Computed values

We ran r2SCAN on an In atom (neighbours O at 2.06, 2.10, 2.14, 2.24, 2.51 and 2.54 Å; nearest metal Zn at 3.13 Å; 4.77 Å from the defect) at an O vacancy (charge +1; the missing O was bonded to 2 Ga and 1 Zn; nearest metals Zn at 1.8 Å, Ga at 1.8 Å, Ga at 2.8 Å, Ga at 3.7 Å and In at 3.9 Å) in amorphous InGaZnO4 of low density (5.24 g/cm³) (remark: not checked against measurements; a learned potential made the glass; this method's Ga and In couplings were 30 to 70% too small in two measured radicals; the isotropic part lacks core polarization; this form is never the stable one in HSE06) and found that its isotropic ¹¹⁵In hyperfine coupling is 87.6 MHz, its principal ¹¹⁵In hyperfine value (smallest in size) is 85.2 MHz, its principal ¹¹⁵In hyperfine value (middle in size) is 85.7 MHz and its principal ¹¹⁵In hyperfine value (largest in size) is 92.0 MHz.